- CoNbGe2 [P4/nmm]: PBEsol ΔEf -0.4 eV atom⁻¹
- ordered Cd₀.₂₅Zn₀.₇₅S [Cm]: r2SCAN+SOC (remark: doubtful: it includes the strain energy of another functional's geometry) ΔEf -0.9 eV atom⁻¹